Q: What does PBEsol give for Ag at the (10-12)[1-210] symmetric tilt grain boundary in hcp Ru (segregant areal density 1.46 nm^-2) (remark: the same calculation in r2SCAN missed its lab check)?
A: The segregation energy from its most stable site in bulk Ru (negative if bound) (most stable site) is -0.59 eV.